Simulation summary

Mg2InGa4 (P1) / DFT (r2SCAN) / first-neighbor distance r(Ga–Ga): 2.53 Å / minimum In–Ga interatomic distance: 2.76 Å / minimum Mg–Ga interatomic distance: 2.79 Å
Pb3Cd2O8 (No. 12) / DFT (r2SCAN) / minimum Pb–O interatomic distance: 2.14 Å / minimum Cd–O interatomic distance: 2.19 Å